First-principles data

- gas-phase dissociation GaMe2(OCH2CF3) → GaMe(OCH2CF3) + CH3: PBE0-D3(BJ)//ωB97X-D3(BJ) (remark: not checked against measurements) energy required to break the bond at T = 0 K 3.12 eV
- CFBr + Cl channel of gas-phase CFClBr dissociation: r²SCAN-D4//ωB97X-D3(BJ) (remark: not checked against measurements) energy required to break the bond at T = 0 K 2.83 eV
- RuOBr$_{3}$ + Br channel of gas-phase RuOBr$_{4}$ dissociation: ωB97M-V//ωB97X-D3(BJ) (remark: not checked against measurements) energy required to break the bond at T = 0 K 0.91 eV
- gas-phase dissociation CF3CF2CHF2 → n-C3F7 + H, parent molecule: 1,1,1,2,2,3,3-heptafluoropropane: PBE0-D3(BJ)//ωB97X-D3(BJ) (remark: not checked against measurements) energy required to break the bond at T = 0 K 4.13 eV
- gas-phase dissociation InMe(OSiH3) → In(OSiH3) + CH3: ωB97M-V//ωB97X-D3(BJ) (remark: not checked against measurements) energy required to break the bond at T = 0 K 0.55 eV
- SnHCl + H channel of gas-phase SnH$_{2}$Cl dissociation: r²SCAN-D4//ωB97X-D3(BJ) (remark: not checked against measurements) energy required to break the bond at T = 0 K 1.69 eV
- SnFI + I channel of gas-phase SnFI$_{2}$ dissociation: B2GP-PLYP-D3(BJ)//ωB97X-D3(BJ) (remark: not checked against measurements) energy required to break the bond at T = 0 K 0.83 eV
- the gas-phase dissociation CuH(dmap) → CuH + dmap, dmap: 1-dimethylamino-2-propoxo: PBE0-D3(BJ)//ωB97X-D3(BJ) (remark: not checked against measurements) energy required to break the bond at T = 0 K 2.60 eV
- gas-phase dissociation InMe(OiPr) → InMe + OiPr: CCSD(T)//ωB97X-D3(BJ) (remark: not checked against measurements) energy required to break the bond at T = 0 K 1.97 eV
- the gas-phase dissociation Ni(EtCp)H → NiH + EtCp: ωB97M-V//ωB97X-D3(BJ) (remark: not checked against measurements) energy required to break the bond at T = 0 K 2.67 eV
- gas-phase dissociation GaMe(NH3) → Ga(NH3) + CH3: CCSD(T)//ωB97X-D3(BJ) (remark: not checked against measurements) energy required to break the bond at T = 0 K 2.64 eV
- the gas-phase dissociation RhHCl → RhCl + H: r²SCAN-D4//ωB97X-D3(BJ) (remark: not checked against measurements) energy required to break the bond at T = 0 K 2.67 eV
- the gas-phase dissociation MgMe → Mg + CH3: PBE0-D3(BJ)//ωB97X-D3(BJ) (remark: not checked against measurements) energy required to break the bond at T = 0 K 1.12 eV
- NCl$_{2}$ + Br channel of gas-phase NCl$_{2}$Br dissociation: CCSD(T)//ωB97X-D3(BJ) (remark: not checked against measurements) energy required to break the bond at T = 0 K 1.04 eV
- bond scission in a free Zn(O$_{2}$CH)$_{2}$ molecule to form Zn(O$_{2}$CH) and O$_{2}$CH: ωB97M-V//ωB97X-D3(BJ) (remark: not checked against measurements) energy required to break the bond at T = 0 K 4.55 eV
- the gas-phase dissociation RuH2(PF3)4 → RuH2(PF3)3 + PF3: PBE0-D3(BJ)//ωB97X-D3(BJ) (remark: not checked against measurements) energy required to break the bond at T = 0 K 1.96 eV